Simulation summary

Pt2InSb (P-6m2, no. 187) by r²SCAN+rVV10 => net magnetic moment μ 0.00 μ_B/atom
Y2Zr2O2N2I3F (P-3m1, no. 164) by r²SCAN+rVV10 => calculated density 5.79 g/cm^3, energy above the convex hull of competing phases 47 meV/atom, energy of cohesion 6.06 eV per atom
YScHfSe5 (P2/c, no. 13) by r²SCAN+rVV10 => V/N 26.4 Å³/atom
TbInZrS5 (Pnma, no. 62) by DFT (r2SCAN) (remark: 4f levels left out) => theoretical electronic band gap 1.04 eV
BiAuSe2 (C2/m, no. 12) by r²SCAN+rVV10 => ΔEf -0.14 eV per atom
ReRhP2 (C2/m, no. 12) by r²SCAN+rVV10 => net magnetic moment μ 0.00 μ_B/atom
SrPt3Se4 (211) surface (Pm-3n, no. 223) by r²SCAN+rVV10 => surface formation energy 0.85 J m⁻²
clinopyroxene CaMgGe2O6 by DFT (r2SCAN) => B0 106 GPa
Y3B2 (Cmmm, no. 65) by DFT (r2SCAN) => calculated density 4.49 g/cm^3, energy above the convex hull of competing phases 81 meV/atom, energy of cohesion 5.24 eV per atom, DOS at EF 0.82 per eV per atom
Sc2Sn (P-62m, no. 189) by DFT (r2SCAN) => calculated density 4.79 g/cm^3, energy above the convex hull of competing phases 36 meV/atom, energy of cohesion 4.41 eV per atom, DOS at EF 0.41 per eV per atom
Co3Ag3Sb4 (P21/m, no. 11) by r²SCAN+rVV10 => ΔEf 0.02 eV per atom
TiTaF7 (Cm, no. 8) by r²SCAN+U+rVV10 => net magnetic moment μ 0.00 μ_B/atom
Cs3SiTe3 (C2/m, no. 12) by DFT (r2SCAN) => modulus of rigidity 8 GPa, elastic modulus (E) 19 GPa
Ta2ReSi (111) surface (P42/nbc, no. 133) by DFT (r2SCAN) => surface formation energy 2.73 J m⁻²
Sc2Sn2O5 (C2/c, no. 15) by r²SCAN+rVV10 => theoretical smallest valence-to-conduction band separation at the same k-point 3.07 eV
Cu3Al20Sb21 (P3) by HSEsol => net magnetic moment μ 0.00 μ_B/atom